Simulation summary

cerium strontium lead oxide (Ce2SrPbO6) [No. 146] (-2% biaxial strain in the (11-20) plane) was studied in GGA-PBEsol, where its cell length c equals 14.72 Å, its crystal density equals 7.069 g/cc, its average nearest-neighbor distance equals 2.270 Å, its shortest Ce nearest-neighbour distance equals 2.187 Å, its maximum distance from Ce to its first-shell neighbors equals 2.285 Å and its lattice strain perpendicular to the (11-20) planes equals 1.887 %.
Within GGA-PBEsol, magnesium cadmium zinc oxide (MgCdZnO3) [No. 8] (at 12 GPa) is found to have a CBM effective mass of 0.19 m₀.
Within GGA-PBEsol, BaPd2PSb [No. 99] is found to have a formation energy from the elements of -0.8 eV atom⁻¹.
Within Stillinger-Weber (force field), ordered CdS0.5Se0.5 [No. 186] (on the lattice of Hg2SSe) is found to have a lowest optical phonon frequency at Γ (imaginary shown as negative) of 53.01 1/cm.
Within HSE, ordered Ge0.5Si0.5O2 [No. 65] (+1.5% uniaxial strain along [100]) is found to have a computed band gap E_g of 4.3 eV.
Within PBE+D3(BJ), magnesium tin oxide (MgSn5O6) [No. 6] (at 5 GPa) is found to have a computed lowest direct bandgap of 0.940 eV.
Within PET-MAD-S 1.6 (machine-learned potential), a freestanding sheet of C (remark: without LO-TO splitting) is found to have a top zone-centre optical mode of 1379 1/cm.
titanium silicide (TiSi2) [No. 225] was studied in vdW-DF-cx, where its net magnetic moment μ equals 0.1 μB per atom.
Within GGA-PBEsol, a freestanding sheet of zirconium sulfide (ZrS2) is found to have an E_vac − E_VBM of 6.8 eV.
Within PET-MAD-S 1.6 (machine-learned potential), In4NP2As [R3m] is found to have a cell volume per atom of 24 Å³/atom.
tetragonal BaTiO3 was studied in LDA, where its energy difference ΔE with respect to the Pm-3m phase equals -0.75 meV atom⁻¹.
ordered MgS0.5Se0.5 [No. 31] was studied in GGA-PBE (remark: without LO-TO splitting), where its top zone-centre optical mode equals 333 1/cm.